r2SCAN with HSE06 band edges predicts that V_Cd in cadmium beryllium sulfide Cd₃BeS₄ (P4̄3m, cubic) (remark: further charges may be stable) has a no. of unpaired electrons for defect charge +4 of 0.00, a no. of unpaired electrons for defect charge +2 of 0.00, a no. of unpaired electrons for defect charge -1 of 1 and a no. of unpaired electrons for defect charge -2 of 0.00.
r2SCAN with HSE06 band edges predicts that K vacancy in K2ZrSi3O9 (P63/m) (remark: further charges may be stable) has a no. of unpaired electrons for defect charge 0 of 1 and a no. of unpaired electrons for defect charge -1 of 0.00.
r2SCAN with HSE06 band edges gives S_O in Sb₂O₃ (diantimony trioxide) (Pccn, orthorhombic) (crystallographic site 8e, x/a = 0.15, y/b = 0.06, z/c = 0.86) (remark: further charges may be stable) a no. of unpaired electrons for defect charge +2 of 0.00, a no. of unpaired electrons for defect charge +1 of 1 and a no. of unpaired electrons for defect charge 0 of 0.00.
r2SCAN with HSE06 band edges predicts that V_O in CaAs₂O₆ (P3̄1m, trigonal) (remark: further charges may be stable) has a no. of unpaired electrons for defect charge +2 of 0.00, a no. of unpaired electrons for defect charge 0 of 0.00, a no. of unpaired electrons for defect charge -1 of 1 and a no. of unpaired electrons for defect charge -2 of 0.00.